First-principles data

compound	space group	case	method	result	experiment
CaPdAs	#194	-	r2SCAN	reflectance (450 nm) 37 %; reflectance (550 nm) 42 %; reflectance (633 nm) 38 %; reflectance (650 nm) 35 %	-
TiNb₄Al	#11	-	r2SCAN	interband ε2 (3 eV) 17; interband ε2 (5 eV) 12	-
Ca₂FeAl₂Si₃O₁₂(OH)	#11	-	r2SCAN+U shifted to the HSE06 gap	refractive index at long wavelengths 1.73; electronic permittivity 2.98; refractive index at 589 nm 1.75; birefringence at long wavelengths 0.029; birefringence at 589 nm 0.035; Abbe number 42	refractive index 1.765 (epidote, at 589 nm, greatest principal value), size of the birefringence 0.045 (epidote)
FeNpI₆	#162	-	r2SCAN+U+rVV10	field gradient Vzz (Fe) -19.1 ×10²¹ V/m²; field gradient's asymmetry (Fe) 0.00; field gradient Vzz (I) -23.1 ×10²¹ V/m²; field gradient's asymmetry (I) 0.61; quadrupole coupling size (I) 384 MHz; highest NQR line (I) 108 MHz	-
TiCuGa	#194	-	r2SCAN	elastic constant (C11) 273 GPa; elastic constant (C12) 91.6 GPa; elastic constant (C13) 78.5 GPa; elastic constant (C33) 194 GPa; elastic constant (C44) 81.5 GPa	-
SbH3SO4F6	P-1	-	r2SCAN+rVV10	bulk over shear modulus 1.69; longitudinal sound speed 2.91 km/s; transverse sound speed 1.67 km/s; mean sound speed 1.86 km/s; Debye temperature 245 K; minimum lattice thermal conductivity 0.68 W/(m K)	-
Mn₃Sb(PO₄)₄	#6	-	r2SCAN+U	electrons per atom (filled shells, P 3p) 1.0; band centre from the valence band top (filled shells, P 3p) -6.90 eV; electrons per atom (filled shells, O 2p) 5.0; band centre from the valence band top (filled shells, O 2p) -4.85 eV	-
Mn2AsP	P-6m2	-	r2SCAN	calculated band gap 0.0 eV	-
Zr5Ru6Sb	Immm	121Sb Mössbauer spectrum	r2SCAN	isomer shift against InSb (Sb) 3.11 mm/s; quadrupole coupling (Sb) -1.21 mm/s; field gradient Vzz (Sb) 2.75 ×10²¹ V/m²; field gradient's asymmetry (Sb) 0.34	-
VAlGe	#153	-	r2SCAN	electrons per atom (filled shells, V 3d) 4.1; band centre from the Fermi level (filled shells, V 3d) -1.43 eV; electrons per atom (filled shells, Al 3p) 2.1; band centre from the Fermi level (filled shells, Al 3p) -4.10 eV; electrons per atom (filled shells, Ge 4s) 1.3; band centre from the Fermi level (filled shells, Ge 4s) -8.57 eV	-
Y₄NiCr₃O₁₂	#2	-	r2SCAN+U	elastic constant (C45) 1.5 GPa; elastic constant (C46) -0.6 GPa; elastic constant (C56) -1.6 GPa	-
USeI	#59	-	r2SCAN+rVV10	electrons per atom (filled shells, U 6d) 1.9; electrons per atom (filled shells, U 5f) 3.2; band centre from the valence band top (filled shells, U 5f) -0.29 eV; electrons per atom (filled shells, Se 4p) 4.5; band centre from the valence band top (filled shells, Se 4p) -3.51 eV; electrons per atom (filled shells, I 5p) 5.2	-
Cu₃WTe₄	#215	-	r2SCAN+rVV10	mean Bader charge (Cu) 0.16 e; mean Bader charge (W) 0.78 e; mean Bader charge (Te) -0.31 e	-
La₄Bi₂TeSe	#10	-	r2SCAN+rVV10	absorption of a small sphere in water (400 to 700 nm) 11 μm²/μm³; absorption of a small sphere in water (700 to 1350 nm) 12 μm²/μm³	-
GdCrO4	I4122	-	r2SCAN+U	electrons per atom (filled shells, O 2p) 4.8; band centre from the valence band top (filled shells, O 2p) -4.06 eV	-
Ca₆SbO₈	#225	-	r2SCAN	electrons per atom (filled shells, Sb 5s) 1.2; band centre from the Fermi level (filled shells, Sb 5s) -9.17 eV; electrons per atom (filled shells, Sb 5p) 1.3; band centre from the Fermi level (filled shells, Sb 5p) -7.06 eV; electrons per atom (filled shells, O 2p) 5.3; band centre from the Fermi level (filled shells, O 2p) -5.02 eV	-